At the r2SCAN on HSE06 geometries level, Zn at an interstitial site in α-germanium (at the measured lattice, charge +1, spin 1/2, about Td symmetry, nucleus: Ge with 4 Ge at 2.44 to 2.45 Å, 4.71 Å from the atom with the most spin, mean of 12 alike) (remark: probably depends on the cell's size; the isotropic part lacks core polarization) shows an isotropic component of the germanium-73 hyperfine tensor of -3.46 MHz and a b(⁷³Ge) (hyperfine tensor with A∥ = a + 2b) of -0.41 MHz.
According to DD-PBE0 on HSE06 geometries, vanadium at the Ge position in argutite (germanium(IV) oxide) (charge 0, spin 1/2, about D2h symmetry, nucleus: Ge with 6 O at 1.87 to 1.92 Å, 2.89 Å from the atom with the most spin, mean of 2 alike) (remark: the isotropic part lacks core polarization) has an isotropic component of the germanium-73 hyperfine tensor of -26.0 MHz and a b(⁷³Ge) (hyperfine tensor with A∥ = a + 2b) of -0.51 MHz.
According to r2SCAN on HSE06 geometries, Ag at the Si position in zinc blende SiGe (F-43m) (an ordered alloy, charge -1, spin 1, about C3v symmetry, nucleus: Ge with 3 Si at 2.36 to 2.37 Å and 1 Ag at 2.44 Å, 2.44 Å from the atom with the most spin) (remark: the ground state is unsure; rough, as it's sensitive to the k-mesh; the isotropic part lacks core polarization) has an isotropic component of the germanium-73 hyperfine tensor of 4.57 MHz and a b(⁷³Ge) (hyperfine tensor with A∥ = a + 2b) of 0.18 MHz.